Simulation summary

formula, case, method, remark, quadrupole coupling C_Q of ¹⁷O [MHz]
low-density a-InGaZnO4 (ρ = 5.24 g/cm³), "O atom (bonded to 2 In and 1 Ga; 3.24 Å from the defect) at an O vacancy holding one H (charge -1; as H on metal; the missing O was bonded to 1 Ga and 2 Zn; nearest metals Zn at 1.3 Å, Zn at 1.6 Å, Ga at 1.7 Å, In at 3.1 Å and Zn at 3.5 Å)", LAK on r²SCAN geometries, "such values missed their lab check; a learned potential made the glass; metals trap two of the electrons, and in HSE06 such forms are almost never as stable as charge +1", 4.16
amorphous In-Ga-Zn oxide (In:Ga:Zn = 1:4:1), "O atom (bonded to 1 In and 2 Ga; 3.47 Å from the defect) at an O vacancy holding two H (charge 0; as two H on metals; the missing O was bonded to 1 In and 2 Ga; nearest metals Ga at 2.1 Å, Ga at 2.4 Å, In at 2.5 Å, Ga at 2.9 Å and Ga at 3.3 Å)", LAK on r²SCAN geometries, such values missed their lab check; a learned potential made the glass, 3.68
"In-Ga-Zn oxide (amorphous, 1:2:1 metal atomic ratio)", "O atom (bonded to 2 Ga and 1 Zn; 3.34 Å from the defect) at an O vacancy (charge +2; the missing O was bonded to 2 Ga and 1 Zn; nearest metals Zn at 2.2 Å, Ga at 2.3 Å, Ga at 2.3 Å, Ga at 3.0 Å and Ga at 3.2 Å)", HSE06 on r²SCAN geometries, such values missed their lab check; a learned potential made the glass, 4.83
amorphous Ga-Zn oxide (Ga:Zn = 1:1), "O atom (bonded to 2 Ga and 2 Zn; 3.84 Å from the defect) at interstitial H (charge +1; as a hydroxyl; nearest metals Ga at 2.2 Å, Zn at 2.4 Å, Zn at 2.5 Å, Zn at 2.6 Å and Ga at 2.7 Å)", HSE06 on r²SCAN geometries, such values missed their lab check; a learned potential made the glass, 2.33
"In-Ga-Zn oxide (amorphous, 3:1:1 metal atomic ratio)", "O atom (bonded to 2 In and 2 Zn; 2.77 Å from the defect) at interstitial H (charge -1; as H on metal; nearest metals Zn at 1.7 Å, In at 1.9 Å, In at 3.0 Å, In at 3.3 Å and Ga at 3.4 Å)", HSE06 on r²SCAN geometries, "such values missed their lab check; a learned potential made the glass; usually not the lowest form at this charge; the sign means little, as η is near 1", 1.78
"In-Ga-Zn oxide (amorphous, 2:1:3 metal atomic ratio)", "O atom (bonded to 2 Ga and 2 Zn; to 1 Ga and 2 Zn without the defect; 3.84 Å from the defect) at interstitial H (charge +1; as a hydroxyl; nearest metals Zn at 2.3 Å, Zn at 2.4 Å, Ga at 2.5 Å, In at 2.9 Å and In at 2.9 Å)", LAK on r²SCAN geometries, such values missed their lab check; a learned potential made the glass, 3.26
amorphous Ga2O3, "O atom (bonded to 4 Ga; 2.63 Å from the defect) at interstitial H (charge -1; as H on metal; nearest metals Ga at 1.6 Å, Ga at 2.4 Å, Ga at 2.6 Å, Ga at 2.9 Å and Ga at 2.9 Å)", HSE06 on r²SCAN geometries, "such values missed their lab check; a learned potential made the glass; the structure isn't a minimum in HSE06; usually not the lowest form at this charge; the sign means little, as η is near 1", -3.01
"In-Ga-Zn oxide (amorphous, 5:1:6 metal atomic ratio)", "O atom (bonded to 3 In at 2.03 to 2.09 Å), defect-free, quenched sample 4", r²SCAN with semicore states, such values missed their lab check; a learned potential made the glass, 3.46
amorphous In-Ga-Zn oxide (In:Ga:Zn = 10:1:1), "O atom (bonded to 4 In at 2.07 to 2.33 Å), defect-free, quenched sample 1", LAK on r²SCAN geometries, such values missed their lab check; a learned potential made the glass, -2.21
"In-Ga-Zn oxide (amorphous, 1:3:2 metal atomic ratio)", "O atom (bonded to 2 Ga and 2 Zn at 1.85 to 2.42 Å), defect-free, quenched sample 3", HSE06 on r²SCAN geometries, such values missed their lab check; a learned potential made the glass, 4.72
amorphous Ga-Zn mixed oxide with a molar Ga-to-Zn ratio of 1:5, "O atom (bonded to 1 Ga and 2 Zn; 2.87 Å from the defect) at an O vacancy (charge 0; the missing O was bonded to 1 Ga and 2 Zn; nearest metals Ga at 1.6 Å, Zn at 1.7 Å, Zn at 2.4 Å, Zn at 2.8 Å and Zn at 2.8 Å)", HSE06 on r²SCAN geometries, "such values missed their lab check; a learned potential made the glass; the sign means little, as η is near 1", 3.59
"In-Ga-Zn oxide (amorphous, 5:1:3 metal atomic ratio)", "O atom (bonded to 1 In, 1 Ga and 1 Zn at 1.81 to 2.12 Å), defect-free, quenched sample 3", LAK on r²SCAN geometries, such values missed their lab check; a learned potential made the glass, 4.87